Computed values

We ran DFT-PBEsol on V7Ru5(010) (Cmmm) (6.3 Å thick layer) and found that its D(E) averaged from about 0.2 eV below to about 0.2 eV above EF is 1.011 states/eV per atom.

We ran DFT-HSE06 on Se-site Br (Br_Se) in a sheet of WMoS3Se (1/6 substitution) and found that its calculated largest gap near EF is 1.847 eV and its calculated electronic gap between occupied and empty levels is 0.000 eV.

We ran DFT-r2SCAN on Co-site Rh (Rh_Co) in Mn2CoGe (F-43m) (1/8 substitution) (remark: doubtful: the run may have ended in a false, metastable or unconverged electronic or spin state) and found that its D(E) averaged from about 0.4 eV below to about 0.4 eV above EF is 0.522 states/eV per atom, its spin polarization near the Fermi level is -4.95 %, its total spin magnetic moment of the cell is 55.97 μ_B and its highest spin moment of any atom is 3.741 μ_B.

We ran SCAN+rVV10 on RbMgAs (P4/nmm) and found that its calculated bandgap is 1.50 eV.

When TiPtCuAl (F-43m) is calculated with EAM (force field), the lowest Γ-point phonon frequency excluding acoustic modes (imaginary reported as negative) is 120.6 cm^-1.

We ran DFT-PBEsol on MgCo4Ga3(11-20) (R-3m) (4.0 Å thick layer) and found that its D(E) averaged from about 0.2 eV below to about 0.2 eV above EF is 1.261 states/eV per atom, its spin polarization near the Fermi level is -62.24 % and its highest spin moment of any atom is 1.289 μ_B.

When La-site Ba (Ba_La) in SrLa2S2F4 (I4/mmm) (1/10 substitution) is calculated with r²SCAN+rVV10 (remark: doubtful), the total spin magnetic moment of the cell is 0.429 μ_B and the highest spin moment of any atom is 0.043 μ_B.

When Nb-site Ta (Ta_Nb) (site 5 of 5) in Nb2AsP (C2) (1/16 substitution) is calculated with DFT-r2SCAN, the a-axis length is 10.74 Å, the unit-cell parameter b is 11.60 Å, the length of lattice vector c is 4.808 Å, the avg. dopant–NN distance (6 neighbors) is 2.577 Å and the per-atom volume change ΔV/V0 is -0.089 %.

When the (110) surface of CdSnHg2Se4 (Pmn21) (11.4 Å film) is calculated with DFT-HSE06, the surface energy per unit area is 0.06 J/m^2.

When Ca2Pd2Au3(001) (C2/m) (19.2 Å thick layer) is calculated with HISS, the calculated bandgap is 0.00 eV.

We ran r²SCAN+D3(BJ) on N-site Ga (Ga_N) in AgBC4N4 (P-43m) (1/16 substitution) and found that its total spin magnetic moment of the cell is 2 μ_B and its highest spin moment of any atom is 0.808 μ_B.

We ran N12-SX on IrSbTe(001) (P213) (6.4 Å thick layer) and found that its electron affinity χ is 4.03 eV.